TlNiGaF6 (space group P312, No. 149) by HSE06 => calculated band-gap energy 5.64 eV